Relaxed structures from a DFT study of these cases:
- a layer of atomic N on the Si-terminated hexagonal MoSi2(10-11) surface; 5.6 N atoms/nm²
- subsurface interstitial N under the Si-terminated hexagonal MoSi2(10-11) surface
- inward diffusion of N at the Si-terminated hexagonal MoSi2(10-11) surface
- outward diffusion of N at the Si-terminated hexagonal MoSi2(10-11) surface
- the transition state for diffusion of N into the Si-terminated hexagonal MoSi2(10-11) surface

They can include metastable forms, forms that only their symmetry keeps from distorting, and reference structures, such as a clean host or a free molecule. Many lattices were held, and may come from another functional. Learned potentials proposed many of the starting structures, and made any amorphous part.

A slab (18 Mo, 4 N and 40 Si atoms), relaxed in rev-vdW-DF2 with the first 18 atoms held:
62
Lattice="8.0505 0 0 -2.6412 8.8361 0 0 0 23.8" pbc="T T F"
Si 4.406 2.539 5.5
Si 6.859 3.272 5.518
Si 3.085 6.957 5.5
Si 5.538 7.69 5.518
Si 1.932 0.578 6.096
Si 0.611 4.996 6.096
Mo 4.406 0.114 6.648
Si 6.879 0.835 6.639
Mo 3.085 4.532 6.648
Si 5.559 5.253 6.639
Mo 0.622 2.592 7.217
Mo -0.699 7.01 7.217
Si 3.085 2.107 7.795
Mo 5.548 2.862 7.786
Si 1.764 6.525 7.795
Mo 4.228 7.28 7.786
Si 0.632 0.189 8.338
Si -0.689 4.607 8.338
Si 5.532 0.472 8.89
Si 1.739 4.167 8.881
Si 4.152 4.922 8.865
Si 0.454 8.591 8.87
Si 7.312 2.196 9.521
Si 5.992 6.614 9.508
Mo 1.742 1.706 10.047
Si 4.214 2.389 10.032
Mo 0.453 6.148 10.145
Si 2.932 6.871 10.052
Mo 5.858 4.169 10.521
Mo 4.696 8.632 10.667
Mo 4.212 0.075 11.234
Mo 2.966 4.476 11.182
Si -0.893 8.141 11.211
Si 0.733 3.553 11.324
N -0.552 4.702 11.552
Si 6.041 1.785 11.757
Si 4.745 6.224 11.764
Si 0.387 1.328 12.366
Si 2.953 2.079 12.383
Si 1.667 6.596 12.419
Si -0.749 6.05 12.624
Si 4.689 3.848 13.033
Si 3.392 8.287 13.033
Mo -0.849 3.428 13.321
Mo -2.223 7.743 13.523
Si 0.297 8.55 13.52
Si 1.63 4.089 13.579
Mo 3.364 5.78 14.03
Mo 4.835 1.435 14.166
Mo 1.534 1.727 14.495
Si 5.902 5.354 14.816
Mo 0.402 6.149 14.773
Si 7.23 0.817 14.91
Si 3.368 3.382 15.198
N 2.494 6.82 15.64
Si 6.031 3.142 15.723
Si 1.564 8.325 15.67
Si 0.292 3.647 15.771
N 5.092 8.102 15.808
Si -1.249 8.607 15.946
N 0.092 7.634 16.399
Si 4.107 6.598 16.477

A slab (18 Mo, 4 N and 40 Si atoms), relaxed in rev-vdW-DF2 with the first 18 atoms held:
62
Lattice="8.0505 0 0 -2.6412 8.8361 0 0 0 23.8" pbc="T T F"
Si 4.406 2.539 5.5
Si 6.859 3.272 5.518
Si 3.085 6.957 5.5
Si 5.538 7.69 5.518
Si 1.932 0.578 6.096
Si 0.611 4.996 6.096
Mo 4.406 0.114 6.648
Si 6.879 0.835 6.639
Mo 3.085 4.532 6.648
Si 5.559 5.253 6.639
Mo 0.622 2.592 7.217
Mo -0.699 7.01 7.217
Si 3.085 2.107 7.795
Mo 5.548 2.862 7.786
Si 1.764 6.525 7.795
Mo 4.228 7.28 7.786
Si 0.632 0.189 8.338
Si -0.689 4.607 8.338
Si 5.505 0.477 8.89
Si 1.746 4.175 8.876
Si 4.182 4.892 8.892
Si 0.427 8.593 8.867
Si 7.305 2.186 9.507
Si 5.991 6.593 9.489
Mo 1.723 1.721 10.05
Si 4.218 2.446 10.044
Si 2.882 6.858 10.041
Mo 0.412 6.14 10.078
Mo 5.982 4.21 10.64
Mo 4.653 8.614 10.644
Mo 4.181 0.046 11.186
Si 0.406 3.711 11.217
Mo 2.878 4.475 11.195
Si -0.926 8.119 11.193
Si 4.68 6.208 11.746
Si 5.972 1.78 11.789
Si 0.359 1.337 12.278
Si 2.865 2.11 12.315
Si -0.944 5.762 12.328
Si 1.504 6.51 12.405
Si 4.619 3.813 13.037
Si 3.313 8.225 12.961
Si 0.212 8.463 13.439
Mo -0.912 3.295 13.469
Si 1.523 4.139 13.511
Mo -2.286 7.771 13.465
Mo 3.333 5.805 14.037
Mo 4.682 1.322 14.087
Mo 1.515 1.715 14.392
Mo 0.063 6.058 14.562
Si 5.754 5.389 14.723
Si 7.023 0.794 14.918
Si 3.116 3.332 15.281
N -0.189 2.285 15.407
Si 1.614 8.053 15.541
Si 5.331 3 15.844
N 2.817 6.808 15.76
N 5.192 8.222 15.787
Si -1.109 8.573 15.811
Si -0.508 3.917 16.084
N 0.132 7.495 16.298
Si 4.432 6.687 16.447

A slab (18 Mo, 4 N and 40 Si atoms), relaxed in rev-vdW-DF2 with the first 18 atoms held:
62
Lattice="8.0505 0 0 -2.6412 8.8361 0 0 0 23.8" pbc="T T F"
Si 4.406 2.539 5.5
Si 6.859 3.272 5.518
Si 3.085 6.957 5.5
Si 5.538 7.69 5.518
Si 1.932 0.578 6.096
Si 0.611 4.996 6.096
Mo 4.406 0.114 6.648
Si 6.879 0.835 6.639
Mo 3.085 4.532 6.648
Si 5.559 5.253 6.639
Mo 0.622 2.592 7.217
Mo -0.699 7.01 7.217
Si 3.085 2.107 7.795
Mo 5.548 2.862 7.786
Si 1.764 6.525 7.795
Mo 4.228 7.28 7.786
Si 0.632 0.189 8.338
Si -0.689 4.607 8.338
Si 5.499 0.476 8.894
Si 1.745 4.174 8.867
Si 4.176 4.9 8.894
Si 0.422 8.593 8.869
Si 7.305 2.18 9.507
Si 5.985 6.604 9.512
Si 4.195 2.447 10.04
Si 2.887 6.862 10.045
Mo 1.723 1.718 10.068
Mo 0.401 6.133 10.07
Mo 5.977 4.209 10.61
Mo 4.671 8.621 10.64
Mo 4.172 0.042 11.163
Si 0.397 3.696 11.214
Mo 2.845 4.472 11.175
Si -0.924 8.113 11.244
Si 5.955 1.785 11.737
Si 4.649 6.192 11.749
Si 0.334 1.307 12.371
Si 2.782 2.114 12.372
Si -0.967 5.737 12.382
Si 1.485 6.554 12.354
Si 4.602 3.874 13.031
Si 3.297 8.252 13.016
Mo -0.993 3.35 13.369
Si 1.467 4.018 13.529
Mo 5.749 7.663 13.45
Si 0.169 8.479 13.522
Mo 4.628 1.428 13.935
Mo 3.216 5.783 13.98
Mo 1.412 1.621 14.574
Mo 0.326 6.118 14.614
Si 6.996 0.935 14.964
Si 6.168 5.153 15.043
Si 3.273 3.362 15.132
N 4.885 6.37 15.153
Si 2.179 8.072 15.308
Si 5.72 2.964 15.801
Si 0.123 3.517 15.817
N 0.751 7.521 16.142
N 3.609 8.599 16.241
Si -0.67 8.537 16.266
Si 4.94 7.563 16.4
N -1.792 7.847 17.31

A slab (18 Mo, 4 N and 40 Si atoms), relaxed in rev-vdW-DF2 with the first 18 atoms held:
62
Lattice="8.0505 0 0 -2.6412 8.8361 0 0 0 23.8" pbc="T T F"
Si 4.406 2.539 5.5
Si 6.859 3.272 5.518
Si 3.085 6.957 5.5
Si 5.538 7.69 5.518
Si 1.932 0.578 6.096
Si 0.611 4.996 6.096
Mo 4.406 0.114 6.648
Si 6.879 0.835 6.639
Mo 3.085 4.532 6.648
Si 5.559 5.253 6.639
Mo 0.622 2.592 7.217
Mo -0.699 7.01 7.217
Si 3.085 2.107 7.795
Mo 5.548 2.862 7.786
Si 1.764 6.525 7.795
Mo 4.228 7.28 7.786
Si 0.632 0.189 8.338
Si -0.689 4.607 8.338
Si 5.499 0.475 8.898
Si 1.75 4.171 8.865
Si 4.174 4.899 8.896
Si 0.424 8.594 8.874
Si 7.3 2.177 9.508
Si 5.984 6.604 9.506
Si 4.2 2.436 10.047
Si 2.888 6.859 10.05
Mo 1.723 1.72 10.072
Mo 0.413 6.138 10.062
Mo 5.968 4.206 10.606
Mo 4.658 8.626 10.635
Mo 4.18 0.049 11.185
Si 0.404 3.7 11.199
Mo 2.858 4.453 11.178
Si -0.924 8.138 11.23
Si 5.958 1.782 11.783
Si 4.643 6.199 11.764
Si -0.941 5.748 12.271
Si 0.318 1.355 12.361
Si 2.782 2.091 12.398
Si 1.489 6.554 12.388
Si 4.616 3.818 13.021
Si 3.321 8.207 13.027
Mo -0.986 3.398 13.367
Mo -2.223 7.725 13.396
Si 1.447 4.088 13.511
Si 0.185 8.512 13.516
Mo 4.653 1.396 14.031
Mo 3.266 5.739 13.957
Mo 0.141 6.109 14.545
Mo 1.346 1.606 14.598
Si 5.791 5.433 14.656
Si 7.016 0.481 15.028
Si 3.165 3.284 15.072
Si 2.091 7.874 15.309
Si 6.155 2.646 15.674
Si 0.195 3.75 15.782
N 4.559 5.521 15.908
N 0.621 7.451 16.122
Si -0.875 8.349 16.224
N 3.569 8.201 16.255
Si 4.779 7.051 16.634
N -1.929 7.666 17.331

A slab (18 Mo, 4 N and 40 Si atoms), relaxed in rev-vdW-DF2 with the first 18 atoms held:
62
Lattice="8.0505 0 0 -2.6412 8.8361 0 0 0 23.8" pbc="T T F"
Si 4.406 2.539 5.5
Si 6.859 3.272 5.518
Si 3.085 6.957 5.5
Si 5.538 7.69 5.518
Si 1.932 0.578 6.096
Si 0.611 4.996 6.096
Mo 4.406 0.114 6.648
Si 6.879 0.835 6.639
Mo 3.085 4.532 6.648
Si 5.559 5.253 6.639
Mo 0.622 2.592 7.217
Mo -0.699 7.01 7.217
Si 3.085 2.107 7.795
Mo 5.548 2.862 7.786
Si 1.764 6.525 7.795
Mo 4.228 7.28 7.786
Si 0.632 0.189 8.338
Si -0.689 4.607 8.338
Si 5.51 0.471 8.889
Si 1.751 4.167 8.876
Si 4.178 4.897 8.896
Si 0.43 8.593 8.878
Si 7.317 2.194 9.488
Si 6.019 6.619 9.473
Mo 1.732 1.715 10.064
Si 4.198 2.44 10.051
Mo 0.404 6.121 10.07
Si 2.859 6.863 10.06
Mo 5.966 4.229 10.639
Mo 4.706 8.644 10.624
Mo 4.226 0.016 11.209
Si 0.391 3.711 11.207
Mo 2.851 4.441 11.206
Si -0.892 8.116 11.237
Si 4.649 6.243 11.63
Si 5.981 1.818 11.717
Si 0.38 1.382 12.313
Si -0.981 5.755 12.345
Si 2.859 2.066 12.377
Si 1.448 6.404 12.418
Si 3.445 8.407 12.893
Si 4.583 3.826 13.096
N 4.146 6.81 13.229
Mo 7.049 3.325 13.38
Si 1.416 4.028 13.529
Mo -2.095 7.827 13.52
Si 0.33 8.452 13.472
Mo 4.74 1.271 14.142
Mo 3.091 5.583 14.395
Mo 1.475 1.692 14.491
Mo -0.017 6.046 14.61
Si 7.214 0.779 14.895
Si 5.737 5.152 15.078
Si 3.344 3.19 15.217
Si 1.623 7.969 15.645
Si 5.915 2.845 15.818
Si 0.151 3.593 15.766
N 5.192 8.119 15.797
Si -1.139 8.561 15.903
N 2.809 6.771 16.036
N 0.091 7.423 16.306
Si 4.459 6.657 16.571

A slab (18 Mo, 4 N and 40 Si atoms), relaxed in rev-vdW-DF2 with the first 18 atoms held:
62
Lattice="8.0505 0 0 -2.6412 8.8361 0 0 0 23.8" pbc="T T F"
Si 4.406 2.539 5.5
Si 6.859 3.272 5.518
Si 3.085 6.957 5.5
Si 5.538 7.69 5.518
Si 1.932 0.578 6.096
Si 0.611 4.996 6.096
Mo 4.406 0.114 6.648
Si 6.879 0.835 6.639
Mo 3.085 4.532 6.648
Si 5.559 5.253 6.639
Mo 0.622 2.592 7.217
Mo -0.699 7.01 7.217
Si 3.085 2.107 7.795
Mo 5.548 2.862 7.786
Si 1.764 6.525 7.795
Mo 4.228 7.28 7.786
Si 0.632 0.189 8.338
Si -0.689 4.607 8.338
Si 5.507 0.471 8.893
Si 1.751 4.172 8.871
Si 4.179 4.898 8.894
Si 0.432 8.597 8.867
Si 7.298 2.174 9.497
Si 6.013 6.605 9.475
Mo 1.716 1.718 10.06
Si 4.204 2.45 10.051
Mo 0.435 6.142 10.065
Si 2.887 6.849 10.058
Mo 5.978 4.229 10.608
Mo 4.654 8.603 10.661
Mo 4.185 0.045 11.191
Si 0.392 3.715 11.18
Mo 2.853 4.458 11.202
Si -0.915 8.136 11.196
Si 4.721 6.153 11.72
Si 5.956 1.776 11.764
Si 0.331 1.398 12.305
Si -0.858 5.774 12.275
Si 2.806 2.054 12.363
Si 1.556 6.511 12.428
Si 4.503 3.733 13.048
Si 3.324 8.288 12.998
Mo 6.998 3.389 13.36
Mo -2.163 7.859 13.423
Si 0.245 8.484 13.445
Si 1.385 4.047 13.501
N 4.798 6.109 13.536
Mo 4.691 1.29 14.126
Mo 3.032 5.673 14.37
Mo 1.403 1.722 14.493
Mo 0.04 6.112 14.562
Si 7.162 0.715 14.93
Si 5.774 5.288 14.85
Si 3.274 3.263 15.236
Si 1.638 8.02 15.599
Si 5.863 2.846 15.723
Si 0.097 3.665 15.751
N 5.187 8.064 15.834
Si -1.16 8.569 15.88
N 2.84 6.815 15.992
N 0.108 7.463 16.26
Si 4.46 6.634 16.697
